Calculated properties

PBEsol+DMFT run on Mn₃Nb₂Ge [R3̄m], Ta-on-Nb substitution, dopant: Ta, 12.5% finished: largest long-lived d-shell local moment in the paramagnetic state = 1.100 μ_B, maximum equal-time d-shell moment = 2.247 μ_B
PBEsol run on AlIr₂NbCa [I4̄m2], (100) facet, 4.1 Å thin film finished: average DOS within approximately ±0.2 eV of the Fermi level = 0.830 states/eV per atom